First-principles data

| Formula | Symmetry | Theory | Result |
|---|---|---|---|
| hexagonal ZrO | P-62m | r²SCAN | unit-cell edge length a 5.286 Å; c-axis lattice parameter 3.194 Å; mass per unit volume 6.910 g cm⁻³; average nearest-neighbour interatomic distance 2.185 Å; d_min(O–first shell) 2.145 Å; distance from O to its farthest first-shell neighbor 2.264 Å |
| PdCo2PtGe2 | #156 | r²SCAN | unit-cell edge length a 4.026 Å; c-axis lattice parameter 5.827 Å; mass per unit volume 11.47 g cm⁻³; average nearest-neighbour interatomic distance 2.399 Å |